DFT results

parallel-oriented MoS₂ bilayer during a lateral shift of its top layer from AbA BcB to AbA CaC stacking, strain: -2% biaxial, stacking order: bottom → top, anions: uppercase | rev-vdW-DF2 (remark: not checked against measurements; sensitive to the choice of valence shells) | interlayer cohesive energy 22.76 meV/Å^2 | energy barrier for interlayer sliding 14.89 meV per unit cell | energy barrier per unit area for interlayer sliding 1.789 meV/Å^2 | max. interlayer shear stress 507 MPa
1L-ZrS₂ on polar 1L-Ga₂Se₃ (α-In₂Se₃ type), (1×1)/(1×1) cell, lattice mismatch taken up by the polar layer, its dipole and fourfold-coordinated side facing ZrS₂ | optB86b-vdW (remark: not checked against measurements; rough, as the gap is nearly or fully closed) | interlayer cohesive energy 23.25 meV/Å^2 | interlayer separation measured between the facing planes of atoms 3.000 Å
5-layer stack of BN in Ab Bc Ca Ac Ba stacking, stacking written from the bottom layer up, anion sites capitalized | r2SCAN+rVV10 (remark: not checked against measurements) | E_b per interface 21.46 meV/Å^2 | potential step ΔV (upper minus lower vacuum) 124.1 mV | 2D polarization P_z (+z upward, normal to the layers) 1.099 pC/m
heterostructure of monolayer GaS on polar monolayer α-In₂Se₃, 2×2 top layer, 30° interlayer rotation, √3×√3 polar bottom layer strained to fit, its intrinsic dipole pointing away from GaS above its sixfold side | r2SCAN+rVV10 (remark: not checked against measurements) | interlayer cohesive energy 12.12 meV/Å^2 | interlayer separation measured between the facing planes of atoms 3.440 Å | electrostatic potential offset of the upper vacuum from the lower vacuum -1.208 V | interfacial electron transfer from the polar layer to the GaS layer -2.25 ×10¹² cm⁻²
an antiparallel bilayer of HfSe2 sliding from AbC AcB to AbC BaC stacking, at -4% biaxial strain, sites lettered from the bottom, anions in capitals | optB86b-vdW (remark: not checked against measurements; rough, as the gap is nearly or fully closed; sensitive to the choice of valence shells) | interlayer cohesive energy 23.26 meV/Å^2 | energy barrier for interlayer sliding 11.91 meV per unit cell | energy barrier per unit area for interlayer sliding 1.073 meV/Å^2 | max. interlayer shear stress 260 MPa
parallel bilayer of MoSi2N4 sliding from AbBcBbA BcCaCcB to AbBcBbA CaAbAaC stacking, stacking written from the bottom layer up, anion sites capitalized | rev-vdW-DF2 (remark: not checked against measurements; sensitive to the choice of valence shells) | interlayer cohesive energy 22.80 meV/Å^2 | energy barrier for interlayer sliding 11.37 meV per unit cell | energy barrier per unit area for interlayer sliding 1.557 meV/Å^2 | max. interlayer shear stress 465 MPa
stack of α-In2Se3 (fourfold side up), α-In2Se3 (fourfold side down) and α-In2Se3 (fourfold side down) (bottom to top) in AcBbA CbBaC AbBcA stacking, stacking written from the bottom layer up, anion sites capitalized | r2SCAN+rVV10 (remark: not checked against measurements; rough, as the gap is nearly or fully closed) | E_b per interface 15.56 meV/Å^2 | potential step ΔV (upper minus lower vacuum) -844.0 mV | 2D polarization P_z (+z upward, normal to the layers) -7.473 pC/m
stack of α-In2Se3-type Ga2Se3 (fourfold side up), α-In2Se3-type Ga2Se3 (fourfold side up) and α-In2Se3-type Ga2Se3 (fourfold side down) (bottom to top) in AcBbA BaCcB CaAbC stacking, stacking written from the bottom layer up, anion sites capitalized | r2SCAN+rVV10 (remark: not checked against measurements; rough, as the gap is nearly or fully closed) | E_b per interface 15.83 meV/Å^2 | potential step ΔV (upper minus lower vacuum) 1147.8 mV | 2D polarization P_z (+z upward, normal to the layers) 10.163 pC/m
a 4-layer stack of H-MoTe2 in AbA CaC AcA CbC stacking, sites lettered from the bottom, anions in capitals | r2SCAN+rVV10 (remark: not checked against measurements) | E_b per interface 21.95 meV/Å^2 | potential step ΔV (upper minus lower vacuum) 0.0 mV | 2D polarization P_z (+z upward, normal to the layers) 0.000 pC/m
1L-WSe₂ on polar 1L-In₂S₃ (α-In₂Se₃ type), 2×2 top layer, 30° interlayer rotation, √3×√3 polar bottom layer strained to fit, its intrinsic dipole pointing away from WSe₂ above its sixfold side | optB86b-vdW (remark: not checked against measurements; rough, as the gap is nearly or fully closed) | interlayer cohesive energy 19.43 meV/Å^2 | interlayer separation measured between the facing planes of atoms 3.330 Å
antiparallel bilayer of ZrSe2 on GaSe sliding from AbbA BaC to AbbA CbA stacking, site order bottom to top, uppercase = anion, coherently strained layers | LDA (remark: not checked against measurements; the LDA lacks long-range dispersion) | interlayer binding energy (in AbbA CbA stacking) 12.63 meV/Å²
5L WS₂ (AbA BcB AbA BaB AcA), stacking written from the bottom layer up, anion sites capitalized | r2SCAN+rVV10 (remark: not checked against measurements) | E_b per interface 22.42 meV/Å^2 | potential step ΔV (upper minus lower vacuum) -53.2 mV | 2D polarization P_z (+z upward, normal to the layers) -0.471 pC/m